Relaxed structures from a DFT study of these cases:
- a single Ru adatom on TiN(111), with a full layer of NH in the places of the next N
- a 2-atom Ru cluster on TiN(111), with a full layer of NH in the places of the next N
- a 3-atom Ru cluster on TiN(111), with a full layer of NH in the places of the next N
- a 4-atom Ru cluster on TiN(111), with a full layer of NH in the places of the next N
- a 5-atom Ru cluster on TiN(111), with a full layer of NH in the places of the next N
- a 6-atom Ru cluster on TiN(111), with a full layer of NH in the places of the next N

They can include metastable forms and reference structures, such as a clean host or a free molecule. Learned potentials proposed many of the starting structures, and made any amorphous part.

A slab (H12N48O12Ru5Ti48, net moment 0.4 μB), relaxed in r2SCAN+rVV10 with the first 48 atoms held:
125
Lattice="10.3475 0 0 -5.1737 8.9612 0 0 0 28.9" pbc="T T F"
O 1.725 0 2
O 6.898 0 2
O -0.862 1.494 2
O 4.311 1.494 2
O 1.725 2.987 2
O 6.898 2.987 2
O -0.862 4.481 2
O 4.311 4.481 2
O -3.449 5.974 2
O 1.725 5.974 2
O -0.862 7.468 2
O 4.311 7.468 2
Ti 3.449 0 2.95
Ti 8.623 0 2.95
Ti 0.862 1.494 2.95
Ti 6.036 1.494 2.95
Ti -1.725 2.987 2.95
Ti 3.449 2.987 2.95
Ti 0.862 4.481 2.95
Ti 6.036 4.481 2.95
Ti -1.725 5.974 2.95
Ti 3.449 5.974 2.95
Ti -4.312 7.468 2.95
Ti 0.862 7.468 2.95
N 0 0 4.17
N 5.174 0 4.17
N 2.587 1.494 4.17
N 7.761 1.494 4.17
N 0 2.987 4.17
N 5.174 2.987 4.17
N -2.587 4.481 4.17
N 2.587 4.481 4.17
N 0 5.974 4.17
N 5.174 5.974 4.17
N -2.587 7.468 4.17
N 2.587 7.468 4.17
Ti 1.725 0 5.389
Ti 6.898 0 5.389
Ti -0.862 1.494 5.389
Ti 4.311 1.494 5.389
Ti 1.725 2.987 5.389
Ti 6.898 2.987 5.389
Ti -0.862 4.481 5.389
Ti 4.311 4.481 5.389
Ti -3.449 5.974 5.389
Ti 1.725 5.974 5.389
Ti -0.862 7.468 5.389
Ti 4.311 7.468 5.389
N 3.449 0.008 6.614
N 8.627 -0.001 6.606
N 0.869 1.49 6.611
N 6.03 1.506 6.613
N 3.446 2.989 6.615
N 8.62 2.985 6.614
N 0.856 4.467 6.613
N 6.042 4.484 6.612
N -1.725 5.966 6.614
N 3.454 5.976 6.606
N -4.301 7.468 6.607
N 0.855 7.468 6.598
Ti 5.183 0.004 7.812
Ti 2.582 1.514 7.832
Ti 7.747 1.498 7.808
Ti -0.009 2.965 7.849
Ti 5.165 3.008 7.849
Ti 2.573 4.477 7.808
Ti 7.756 4.459 7.832
Ti 0.01 5.97 7.812
Ti 5.211 5.981 7.833
Ti -2.579 7.468 7.825
Ti 2.555 7.467 7.794
Ti -5.136 8.954 7.832
N 6.874 0.011 9.037
N -0.858 1.493 8.998
N 4.316 4.481 8.999
N 1.7 5.962 9.037
N -0.817 7.467 9.024
N 4.329 7.468 8.996
N 4.321 1.546 9.057
N 1.693 2.957 9.085
N 6.866 3.017 9.085
N -0.853 4.428 9.056
N -3.432 5.981 9.071
N -3.431 8.953 9.072
Ti 3.458 5.989 10.089
Ti 3.458 8.946 10.089
Ti 3.488 0.02 10.208
Ti -1.687 5.953 10.208
Ti 6.035 1.527 10.308
Ti 8.553 2.917 10.334
Ti 3.38 3.057 10.334
Ti 0.861 4.447 10.309
Ti 0.813 7.467 10.29
Ti 0.868 1.391 10.39
Ti 6.041 4.583 10.39
Ti -4.234 7.468 10.379
N 2.643 1.475 11.328
N -2.53 4.498 11.328
N -2.432 7.467 11.296
N 2.689 7.467 11.326
N 5.096 0.043 11.492
N -0.101 2.912 11.489
N 5.073 3.061 11.49
N -0.078 5.931 11.493
N 7.453 1.911 11.925
N 2.279 4.063 11.925
N 5.782 6.041 11.988
N -4.566 8.894 11.988
Ru 9.332 1.136 12.089
Ru 4.159 4.838 12.089
H 2.71 1.479 12.341
H 5.211 2.517 12.336
H 0.037 3.456 12.336
H -2.465 4.495 12.341
H -0.675 6.021 12.313
Ru 1.865 6.043 12.264
H -2.394 7.468 12.311
Ru 4.339 7.468 12.296
H -0.675 8.913 12.313
Ru 1.864 8.892 12.264
H 7.1 2.546 12.644
H 1.927 3.428 12.644
H 6.526 6.029 12.685
H -3.822 8.906 12.686
H 1.287 7.467 13.202

A slab (H12N48O12Ru6Ti48, net moment 2 μB), relaxed in r2SCAN+rVV10 with the first 48 atoms held:
126
Lattice="10.3475 0 0 -5.1737 8.9612 0 0 0 28.9" pbc="T T F"
O 1.725 0 2
O 6.898 0 2
O -0.862 1.494 2
O 4.311 1.494 2
O 1.725 2.987 2
O 6.898 2.987 2
O -0.862 4.481 2
O 4.311 4.481 2
O -3.449 5.974 2
O 1.725 5.974 2
O -0.862 7.468 2
O 4.311 7.468 2
Ti 3.449 0 2.95
Ti 8.623 0 2.95
Ti 0.862 1.494 2.95
Ti 6.036 1.494 2.95
Ti -1.725 2.987 2.95
Ti 3.449 2.987 2.95
Ti 0.862 4.481 2.95
Ti 6.036 4.481 2.95
Ti -1.725 5.974 2.95
Ti 3.449 5.974 2.95
Ti -4.312 7.468 2.95
Ti 0.862 7.468 2.95
N 0 0 4.17
N 5.174 0 4.17
N 2.587 1.494 4.17
N 7.761 1.494 4.17
N 0 2.987 4.17
N 5.174 2.987 4.17
N -2.587 4.481 4.17
N 2.587 4.481 4.17
N 0 5.974 4.17
N 5.174 5.974 4.17
N -2.587 7.468 4.17
N 2.587 7.468 4.17
Ti 1.725 0 5.389
Ti 6.898 0 5.389
Ti -0.862 1.494 5.389
Ti 4.311 1.494 5.389
Ti 1.725 2.987 5.389
Ti 6.898 2.987 5.389
Ti -0.862 4.481 5.389
Ti 4.311 4.481 5.389
Ti -3.449 5.974 5.389
Ti 1.725 5.974 5.389
Ti -0.862 7.468 5.389
Ti 4.311 7.468 5.389
N 8.613 0.017 6.617
N 0.856 1.502 6.621
N 6.029 1.488 6.623
N -1.716 2.99 6.623
N 3.442 2.973 6.619
N 0.862 4.473 6.622
N 6.04 4.473 6.6
N -1.709 5.973 6.619
N 3.442 5.976 6.6
N -4.309 7.475 6.599
N 0.858 7.477 6.621
N -1.718 8.958 6.622
Ti 10.336 0.012 7.811
Ti 5.166 2.983 7.816
Ti -2.579 4.486 7.816
Ti 2.588 4.468 7.812
Ti 5.176 5.97 7.763
Ti -2.577 7.46 7.812
Ti 2.582 7.483 7.811
Ti 5.17 -0.001 7.855
Ti 2.579 1.482 7.861
Ti 7.751 1.511 7.868
Ti 0.003 2.99 7.856
Ti 0.014 5.975 7.861
N 6.893 2.996 9.02
N 4.303 4.459 9.002
N -3.426 5.971 9.002
N 1.73 5.977 9.001
N 4.296 7.495 8.988
N -3.454 8.958 9.001
N 6.889 0.056 9.087
N 4.265 1.454 9.084
N 9.441 1.53 9.087
N 1.721 2.933 9.086
N -0.805 4.501 9.084
N -0.813 7.444 9.086
Ti 6.022 4.505 10.123
Ti 3.478 5.981 10.097
Ti 6.015 7.446 10.097
Ti 8.587 0.063 10.334
Ti 5.915 1.573 10.345
Ti 3.424 2.925 10.321
Ti -1.733 3.132 10.345
Ti -1.658 5.964 10.321
Ti 0.747 1.41 10.36
Ti 1.005 4.431 10.352
Ti 0.992 7.526 10.36
Ti -1.753 8.813 10.352
N 0.01 2.996 11.331
N 5.163 5.993 11.318
N -0.012 8.957 11.331
N 2.478 1.31 11.469
N 7.656 1.675 11.455
N 0.214 5.977 11.469
N 10.017 0.475 11.994
N 4.835 2.516 11.985
N 2.388 3.966 11.973
N -2.01 4.538 11.985
N -2.041 7.383 11.973
N 2.341 7.992 11.994
Ru 6.695 3.34 12.149
Ru 2.19 5.972 12.091
Ru -3.68 8.557 12.091
Ru 4.305 7.479 12.205
H 7.921 1.216 12.317
H 2.736 1.765 12.334
H 0.012 3.001 12.345
Ru 4.337 4.488 12.263
H -0.31 5.981 12.333
Ru 6.88 5.955 12.263
H -0.017 8.958 12.345
H -0.625 1.118 12.731
H 4.515 1.865 12.703
H 1.992 3.388 12.717
H -1.286 4.49 12.703
H -1.343 7.437 12.717
H 1.931 8.568 12.731
H 5.956 4.618 13.236
